DFT results

Crystal; Space group; System; Theory; Remark; Result
cubic InCuSb; F-43m; -; HSE12+SOC; -; cell volume per atom 22.4 Å³ per atom
trigonal Li₂Ta₂SeS₃; P3m1; -0.75% uniaxial strain along [1-100]; PBEsol; -; theoretical minimum direct band gap 1.481 eV
orthorhombic Ba₂Pd₃P; Pmm2; -; LDA; doubtful: it includes the strain energy of another functional's geometry; E_form -0.66 eV atom⁻¹
trigonal CrTiSi₃C₅; P3m1; +1% biaxial strain in the (0001) plane, other dimensions held; PBEsol; -; total magnetic moment per atom 0.20 μB/atom
orthorhombic MgAgTe₂; Amm2; -; PBEsol; -; ρ(300 K) 46.8 μΩ·cm
tetragonal Ta₂W₂Ir; I4/mmm; -; MS-B86bl; -; E_form -0.21 eV atom⁻¹
Ga2BiAs; R3m; -; r2SCAN; -; "mass density 6.446 g/cm³; average nearest-neighbor distance ⟨dNN⟩ 2.535 angstrom; a 4.250 angstrom; lattice parameter c 20.92 angstrom; ⟨d⟩ from the Bi site to its 4 NNs 2.685 angstrom"
monoclinic Zr₂CoNi; P2₁/m; +1% biaxial strain in the (001) plane, other dimensions held; r2SCAN+rVV10; -; "density of states N(E) averaged over approximately EF ± 0.2 eV 0.822 states/eV per atom; energy relative to the unstrained structure 3.412 meV atom⁻¹; average in-plane normal stress (+ tensile, − compressive) 3.275 GPa"